formula; system; functional; remark; result
the reaction Ru(Cp)* → Ru* + (Cp)* on Ru(10-11); -; harmonic transition-state theory on RPBE//rev-vdW-DF2; "the saddle has no imaginary mode on a rigid slab; the barrier may be too low, as DFT didn't follow the whole path; DFT didn't follow the whole path"; "log10 of the forward rate constant in s⁻¹ (200 °C) -2.0; log10 of the forward rate constant in s⁻¹ (300 °C) 0.4; log10 of the forward rate constant in s⁻¹ (400 °C) 2.1; log10 of the backward rate constant in s⁻¹ (300 °C, per site at unit coverages) 5.1"
elementary step AlH(CH3)2I* + TaI4* → Al(CH3)2I* + TaHI4* on Al-terminated Al3Ta(110); -; harmonic transition-state theory on r2SCAN+rVV10//rev-vdW-DF2; "the same calculation in rev-vdW-DF2 missed its lab check on barriers; close to its periodic image, so may depend on the cell's size; only an estimate, as no saddle converged; further bonds break past the saddle"; "log10 of the forward rate constant in s⁻¹ (200 °C, per site at unit coverages) -1.1; log10 of the forward rate constant in s⁻¹ (300 °C, per site at unit coverages) 1.4; log10 of the forward rate constant in s⁻¹ (400 °C, per site at unit coverages) 3.1; log10 of the backward rate constant in s⁻¹ (300 °C, per site at unit coverages) -0.5"
bond scission step MoNI2* → MoI2* + N* on the Mo/N-terminated (001) facet of β-Mo2N; -; harmonic transition-state theory on optB88-vdW//rev-vdW-DF2; "the same calculation in rev-vdW-DF2 missed its lab check on barriers; only an estimate, as no saddle converged"; "log10 of the forward rate constant in s⁻¹ (200 °C) -0.2; log10 of the forward rate constant in s⁻¹ (300 °C) 1.9; log10 of the forward rate constant in s⁻¹ (400 °C) 3.4"
reaction of adsorbed Ta(CH3)2 with adsorbed H to form adsorbed Ta(CH3) and CH4 on the N-terminated (10-11) surface of ε-TaN; -; harmonic transition-state theory on RPBE//rev-vdW-DF2; "the saddle is only one stage's, and another may be higher; DFT didn't follow the whole path"; "log10 of the forward rate constant in s⁻¹ (200 °C, per site at unit coverages) -4.6; log10 of the forward rate constant in s⁻¹ (300 °C, per site at unit coverages) -1.4; log10 of the forward rate constant in s⁻¹ (400 °C, per site at unit coverages) 0.9; log10 of the backward rate constant in s⁻¹ (300 °C, per site at unit coverages) 4.0"
reaction Ni(CH2CHCH2)(Cp)* → Ni(Cp)* + CH2CHCH2* on Al/Ni-terminated NiAl(110) precovered with 12.8 Al per nm²; 0.94 nm² cell; harmonic transition-state theory on RPBE//rev-vdW-DF2; "DFT didn't follow the whole path; may be too fast, as any rise to the separated fragments isn't counted"; "log10 of the forward rate constant in s⁻¹ (200 °C) 7.2; log10 of the forward rate constant in s⁻¹ (300 °C) 8.3; log10 of the forward rate constant in s⁻¹ (400 °C) 9.0; log10 of the reaction probability per collision from the gas (300 °C) -9.8"
dissociation of adsorbed cyclo[CH2CHCHCHCHCH] into adsorbed C6H6 and H on the Cu(111) surface; -; harmonic transition-state theory on RPBE//rev-vdW-DF2; -; "log10 of the forward rate constant in s⁻¹ (200 °C) 11.5; log10 of the forward rate constant in s⁻¹ (300 °C) 12.0; log10 of the forward rate constant in s⁻¹ (400 °C) 12.3; log10 of the backward rate constant in s⁻¹ (300 °C, per site at unit coverages) 2.2"
reaction CCHCHCHCHCC* + O* → CCHCHCCHCC* + OH* on the Mo(110) surface; -; harmonic transition-state theory on rev-vdW-DF2; this method missed its lab check on barriers; "log10 of the forward rate constant in s⁻¹ (200 °C, per site at unit coverages) -2.2; log10 of the forward rate constant in s⁻¹ (300 °C, per site at unit coverages) 0.5; log10 of the forward rate constant in s⁻¹ (400 °C, per site at unit coverages) 2.4; log10 of the backward rate constant in s⁻¹ (300 °C, per site at unit coverages) 7.5"
the reaction Co(CH2CHCH2)(CO)3* → Co(CH2CHCH2)(CO)2* + CO* on Co/Si-terminated CoSi(100) precovered with 3.8 CO per nm²; 1.56 nm² cell; harmonic transition-state theory on rev-vdW-DF2; "this method missed its lab check on clean surfaces' barriers; the barrier may be too high, as the path starts above the reactants' lowest state; an earlier saddle may be higher"; "log10 of the forward rate constant in s⁻¹ (200 °C) 8.1; log10 of the forward rate constant in s⁻¹ (300 °C) 9.2; log10 of the forward rate constant in s⁻¹ (400 °C) 10.0; log10 of the reaction probability per collision from the gas (300 °C, if the layer doesn't block it) 0.0"